Calculations on the reaction 1/2 N2(g) → N(surface) on Si(100) slab with N surface coverage of 6.8 atoms per square nanometre, built from the bare p(2×2) surface with buckled dimers (A = 1.18 nm² per surface cell) with rev-vdW-DF2//r2SCAN+rVV10 (remark: r2SCAN+rVV10 missed its lab check on metals; a rebuilt layer, which a real surface needn't reach) yield a coverage-averaged reaction energy, 0 → this coverage of -1.22 eV and an incremental reaction energy, averaged from 3.4 per nm² up to this coverage of -1.14 eV.
With HSE06//r2SCAN+rVV10, we obtain for the reaction O(g) → O(surface) on Ge(111), with one H on each top Ge atom, after adsorbing 21.7 O per nm² (1.25 nm² cell) (remark: r2SCAN+rVV10 missed its lab check on metals; a rebuilt layer, which a real surface needn't reach) a coverage-averaged reaction energy, 0 → this coverage of -5.20 eV.
Calculations on the reaction 1/2 F2(g) → F(surface) on initially clean Au(111) after adsorption of 4.6 F atoms per nm² (A = 0.87 nm² per surface cell) with rev-vdW-DF2//r2SCAN+rVV10 (remark: r2SCAN+rVV10 missed its lab check) yield a coverage-averaged reaction energy, 0 → this coverage of -1.67 eV and an incremental reaction energy, averaged from 3.4 per nm² up to this coverage of -1.61 eV.
Calculations on the reaction 1/2 N2(g) → N(surface) on initially bare CoSi2(111), ending in a Si-Co-Si trilayer, after adsorbing 16.4 N per nm² (1.10 nm² cell) with RPBE//r2SCAN+rVV10 (remark: not checked against measurements; a rebuilt layer, which a real surface needn't reach; r2SCAN+rVV10's magnetism here may be an artefact) yield a coverage-averaged reaction energy, 0 → this coverage of -0.75 eV and an incremental reaction energy, averaged from 12.8 per nm² up to this coverage of -0.64 eV.
With r2SCAN+rVV10, we obtain for the reaction 1/2 H2(g) → H(surface) on initially clean Mo(100) after adsorption of 10.1 H atoms per nm² (A = 0.79 nm² per surface cell) (remark: this method missed its lab check; r2SCAN+rVV10's magnetism here may be an artefact) a coverage-averaged reaction energy, 0 → this coverage of -0.70 eV and an incremental reaction energy, averaged from 7.6 per nm² up to this coverage of -0.66 eV.
With HSE06//r2SCAN+rVV10, we obtain for the reaction HF(g) → HF(surface, split or whole) on fluorinated anatase TiO2(101), with 5.2 terminal F and 5.2 bridging F per nm², after adsorbing 6.9 HF per nm² (A = 1.16 nm² per surface cell) (remark: not checked against measurements; a rebuilt layer, which a real surface needn't reach) a coverage-averaged reaction energy, 0 → this coverage of -0.65 eV and an incremental reaction energy, averaged from 5.2 per nm² up to this coverage of -0.64 eV.
With RPBE//r2SCAN+rVV10, we obtain for the reaction O(g) → O(surface) on cubic-phase TaN (100) surface, bare before adsorption, with 7.8 × 10¹⁴ O atoms/cm² adsorbed (A = 0.77 nm² per surface cell) (remark: not checked against measurements; a rebuilt layer, which a real surface needn't reach; r2SCAN+rVV10's magnetism here may be an artefact; the starting surface has a lower form) a coverage-averaged reaction energy, 0 → this coverage of -6.76 eV.
With r2SCAN+rVV10, we obtain for the reaction O(surface) + Cl2(g) → 2 Cl(surface) + 1/2 O2(g) on initially bare rutile GeO2(110), after replacing 3.7 O per nm² by 2 Cl each (1.07 nm² cell) (remark: not checked against measurements; sensitive to the slab's thickness) a coverage-averaged reaction energy, 0 → this coverage of -0.25 eV.
With rev-vdW-DF2//r2SCAN+rVV10, we obtain for the reaction N(surface) + 3/2 Cl2(g) → 3 Cl(surface) + 1/2 N2(g) on formerly bare NbN(100) after exchanging 1.3 N per nm² for Cl at 3 Cl per N (A = 0.78 nm² per surface cell) (remark: not checked against measurements) a coverage-averaged reaction energy, 0 → this coverage of -5.24 eV.
Calculations on the reaction H(surface) + HF(g) → F(surface) + H2(g) on diamond(111), with one H on each top C atom, after replacing 9.1 H per nm² by F (A = 0.88 nm² per surface cell) with RPBE//r2SCAN+rVV10 (remark: r2SCAN+rVV10 missed its lab check on metals) yield a coverage-averaged reaction energy, 0 → this coverage of 1.05 eV and an incremental reaction energy, averaged from 4.6 per nm² up to this coverage of 1.22 eV.
With r2SCAN+rVV10, we obtain for the reaction HCl(g) → HCl(surface, split or whole) on hydroxylated tetragonal SrTiO3(001) (SrO termination, reconstructed) with Sr-Sr bridging OH and lattice OH, after adsorbing 6.6 HCl per nm² (A = 1.21 nm² per surface cell) (remark: not checked against measurements; a rebuilt layer, which a real surface needn't reach) a coverage-averaged reaction energy, 0 → this coverage of -1.72 eV and an incremental reaction energy, averaged from 5.0 per nm² up to this coverage of -1.52 eV.
With r2SCAN+rVV10, we obtain for the reaction 1/2 F2(g) → F(surface) on initially clean Ru(10-10) after adsorption of 2.2 F atoms per nm² (A = 0.92 nm² per surface cell) (remark: this method missed its lab check; not fully relaxed; r2SCAN+rVV10's magnetism here may be an artefact) a coverage-averaged reaction energy, 0 → this coverage of -3.57 eV and an incremental reaction energy, averaged from 1.1 per nm² up to this coverage of -3.57 eV.
Calculations on the reaction 1/2 S2(g) → S(surface) on initially clean ZrN(100) after adsorption of 7.2 S atoms per nm² (A = 0.84 nm² per surface cell) with rev-vdW-DF2//r2SCAN+rVV10 (remark: not checked against measurements; a rebuilt layer, which a real surface needn't reach; the slab may be too thin) yield a coverage-averaged reaction energy, 0 → this coverage of -2.23 eV and an incremental reaction energy, averaged from 4.8 per nm² up to this coverage of -2.47 eV.
Calculations on the reaction HF(g) → HF(surface, split or whole) on GaN(10-10) terminated by one OH per top Ga and one H per top N, loaded with 2.0 HF/nm² (A = 0.99 nm² per surface cell) with RPBE//r2SCAN+rVV10 (remark: not checked against measurements; a rebuilt layer, which a real surface needn't reach) yield a coverage-averaged reaction energy, 0 → this coverage of -0.66 eV and an incremental reaction energy, averaged from 1.0 per nm² up to this coverage of -0.31 eV.
With r2SCAN+rVV10, we obtain for the reaction NH3(g) → N(surface) + 3/2 H2(g) on initially clean InP(110) after adsorption of 1.4 N atoms per nm² (A = 1.47 nm² per surface cell) (remark: this method missed its lab check on metals; a rebuilt layer, which a real surface needn't reach; this coverage is unstable against its neighbours, or a lower structure was missed) a coverage-averaged reaction energy, 0 → this coverage of 1.60 eV.
With r2SCAN+rVV10, we obtain for the reaction O(surface) + Br2(g) → 2 Br(surface) + 1/2 O2(g) on initially bare α-Al2O3(0001), after replacing 2.9 O per nm² by 2 Br each (1.37 nm² cell) (remark: not checked against measurements; a rebuilt layer, which a real surface needn't reach) a coverage-averaged reaction energy, 0 → this coverage of -0.21 eV.
Calculations on the reaction 1/2 O2(g) → O(surface) on initially clean GaAs(110) after adsorption of 4.4 O atoms per nm² (A = 1.35 nm² per surface cell) with rev-vdW-DF2//r2SCAN+rVV10 (remark: r2SCAN+rVV10 missed its lab check on metals; a rebuilt layer, which a real surface needn't reach) yield a coverage-averaged reaction energy, 0 → this coverage of -2.50 eV and an incremental reaction energy, averaged from 2.2 per nm² up to this coverage of -2.49 eV.
Calculations on the reaction I(g) → I(surface) on 4H polytype SiC(11-20), adsorbed I coverage 7.5 nm⁻² on the initially clean surface (A = 1.07 nm² per surface cell) with RPBE//r2SCAN+rVV10 (remark: r2SCAN+rVV10 missed its lab check on metals) yield a coverage-averaged reaction energy, 0 → this coverage of -1.50 eV.
Calculations on the reaction O(surface) + H2S(g) → S(surface) + H2O(g) on rearranged form of bare monoclinic ZrO2(001), after replacing 11.2 O per nm² by S (A = 1.07 nm² per surface cell) with rev-vdW-DF2//r2SCAN+rVV10 (remark: not checked against measurements; a rebuilt layer, which a real surface needn't reach) yield a coverage-averaged reaction energy, 0 → this coverage of 0.30 eV and an incremental reaction energy, averaged from 8.4 per nm² up to this coverage of 0.53 eV.
Calculations on the reaction N(g) → N(surface) on initially clean Rh(111) after adsorption of 8.0 N atoms per nm² (A = 0.75 nm² per surface cell) with r2SCAN+rVV10 (remark: this method missed its lab check; r2SCAN+rVV10's magnetism here may be an artefact) yield a coverage-averaged reaction energy, 0 → this coverage of -4.89 eV.
With RPBE//r2SCAN+rVV10, we obtain for the reaction H2O(g) → O(surface) + H2(g) on Si0.5Ge0.5(100) p(2×2) buckled-dimer surface with 1.6 O atoms nm⁻² adsorbed on the initially clean surface (A = 1.23 nm² per surface cell) (remark: r2SCAN+rVV10 missed its lab check on metals; a rebuilt layer, which a real surface needn't reach; one random arrangement of the alloy) a coverage-averaged reaction energy, 0 → this coverage of -0.82 eV.